r2SCAN+rVV10 gives tetragonal GaMn$_{3}$ (ε = +2% along [001], all other strain components zero) a magnetization M of 0.50 μB per atom. Experimentally, unstrained GaMn3 (D022, I4/mmm) has a saturation moment per atom of 0.26 μB. r2SCAN+D3(BJ) gives orthorhombic Zn$_{2}$CdMgSe$_{4}$ [Amm2, orthorhombic] a calculated lowest direct bandgap of 1.797 eV. DFT (PBEsol) gives Ca2Rh3Cd [R-3m] a calculated E$_{gap}$ of 0.00 eV. DFT (PBEsol) gives cubic PdPtHfZn [F-43m, cubic] a D(E) averaged from about 0.2 eV below to about 0.2 eV above E$_{F}$ of 0.502 states/eV per atom, a Fermi-surface average of v$_{F}$ of 5.771 10⁵ m/s, a ħω_p (directional average) of 5.463 eV and a product of resistivity and electron mean free path, averaged over directions of 10.08 10⁻¹⁶ Ω m². r2SCAN+D3(BJ) gives alpha-MgCl2 [R-3m] (+1.8% shear strain between [1-100] and [11-20]) a calculated E$_{gap}$ of 6.44 eV. Measurements on unstrained MgCl2 (R-3m) find a band gap of 9.2 eV. PET-OMAD-S (machine-learned potential) predicts that In3S2 [C2/m] has a highest zone-center phonon frequency of the computed cell of 220.7 cm⁻¹. r2SCAN meta-GGA predicts that tetragonal Au$_{4}$LuLa$_{3}$O$_{4}$ [I4mm, tetragonal] (remark: without LO-TO splitting) has a top zone-centre optical mode of 562 cm⁻¹. HSE06 hybrid DFT predicts that trigonal MoSi$_{5}$Sn$_{6}$ [P3m1, trigonal] has a calculated E$_{gap}$ of 0.00 eV.